At the DFT-r2SCAN level, Eu1 O8 P2 Si1 in No. 12 shows a spin splitting between the valence band edges of 4.72 eV and an opposite-spin CBM relative to the overall CBM of 0.27 eV.

According to r2SCAN+rVV10, C20H28CuNa2O26 in No. 12 has a spin splitting between the valence band edges of 0.70 eV and an opposite-spin CBM relative to the overall CBM of 0.31 eV.

At the r2SCAN+U level, Cs1 O18 P6 V1 Zn1 in No. 1 shows a spin splitting between the valence band edges of 1.18 eV and an opposite-spin CBM relative to the overall CBM of 1.26 eV.

According to r2SCAN+rVV10, Cs4AcU3Se8 in R-3m has a spin splitting between the valence band edges of 2.38 eV and an opposite-spin CBM relative to the overall CBM of 0.27 eV.

According to r2SCAN+U, F8 Fe1 Na6 in No. 71 has a spin splitting between the valence band edges of 1.69 eV and an opposite-spin CBM relative to the overall CBM of 0.15 eV.

According to DFT-r2SCAN, H3 Np1 in No. 36 has a spin splitting between the valence band edges of 0.05 eV and an opposite-spin CBM relative to the overall CBM of 0.03 eV.

According to r2SCAN+rVV10, C18H18N8NiO2 in No. 2 has a spin splitting between the valence band edges of 0.38 eV and an opposite-spin CBM relative to the overall CBM of 0.02 eV.

At the r2SCAN+rVV10 level, Cl6 Na1 Pa1 Tl1 in No. 163 shows a spin splitting between the valence band edges of 2.16 eV and an opposite-spin CBM relative to the overall CBM of 0.35 eV.

At the DFT-r2SCAN level, Al8 F1 O27 Ta6 in No. 1 shows a spin splitting between the valence band edges of 0.04 eV and an opposite-spin CBM relative to the overall CBM of 4.35 eV.

According to r2SCAN+U, Fr4 Np1 O5 in No. 79 has a spin splitting between the valence band edges of 0.06 eV and an opposite-spin CBM relative to the overall CBM of 0.75 eV.

According to r2SCAN+U+rVV10, Br1 Cl2 Cr1 in No. 12 has a spin splitting between the valence band edges of 0.50 eV and an opposite-spin CBM relative to the overall CBM of 1.08 eV.

At the r2SCAN+U+rVV10 level, Cl2 Cr1 O2 Sc1 in No. 25 shows a spin splitting between the valence band edges of 1.16 eV and an opposite-spin CBM relative to the overall CBM of 0.98 eV.

At the r2SCAN+rVV10 level, C10H20CuN2O6 in No. 14 shows a spin splitting between the valence band edges of 0.14 eV and an opposite-spin CBM relative to the overall CBM of 2.35 eV.

At the r2SCAN+U level, Cs1 F5 Pu1 in No. 15 shows a spin splitting between the valence band edges of 1.93 eV and an opposite-spin CBM relative to the overall CBM of 0.99 eV.

At the r2SCAN+U+rVV10 level, Cl6 Co1 Sb1 Tl1 in No. 149 shows a spin splitting between the valence band edges of 0.10 eV and an opposite-spin CBM relative to the overall CBM of 0.91 eV.

According to DFT-r2SCAN, La5Gd3O12 in P1 has a spin splitting between the valence band edges of 0.06 eV and an opposite-spin CBM relative to the overall CBM of 0.03 eV.